InAlN2 (P3m1), (11-20) surface, 9.9 Å film / PBE+D3 / electron affinity (EA) 4.22 eV